First-principles data

At the r²SCAN+rVV10 level, Ba₃ZnGa (space group #63) shows a Bader partial charge averaged over Ba sites of 0.89 e, a Bader partial charge averaged over Zn sites of -1.12 e and a Bader partial charge averaged over Ga sites of -1.54 e.